DFT results

Boltzmann equation in the hybrid HSE06 run on MgGa2GeN4 [Pmn21], temperature: 300 finished: HSE06 lattice thermal conductivity κ_lat at 300 K, averaged over x, y and z = 94.5 W/m·K, κL along the lowest-κ direction at 300 K (HSE06, BTE) = 91.40 W/m·K, κph anisotropy ratio (max/min, 300 K, HSE06-BTE) = 1.06, average fractional linewidth Γ/ω at T = 300 K from the HSE06 phonon BTE = 0.43 %, wave-like tunneling fraction of κL at 300 K from the Boltzmann transport equation with HSE06 = 0.17 %
r2SCAN run on GaGe5Mn6Tm [Cmm2] finished: formation energy per atom = -0.28 eV per atom
r2SCAN run on Fe2Nb4O11Sr3 [P4/mmm] finished: shear modulus μ = 94 GPa, Young's modulus of elasticity = 240 GPa
r2SCAN run on TiRe2Al [Fm-3m] finished: bulk modulus B0 = 237 GPa